Formula & System & Theory & Remark & ¹⁷O isotropic hyperfine coupling constant [MHz] & A$_{dip}$(¹⁷O) (A∥ = A$_{iso}$ + 2A_dip) [MHz] \\
\hline
monoclinic hafnium oxide & Si$_\text{Hf}$–Si$_\text{Hf}$ complex, charge -1, spin 1/2, about C1 symmetry, nucleus: O with 1 Si at 1.68 Å and 2 Hf at 2.10 to 2.18 Å, 1.68 Å from the atom with the most spin & r²SCAN on HSE06 geometries & this charge is never the stable one; in a test radical the isotropic part was over 25% off the all-electron value & -51.4 & -9.52 \\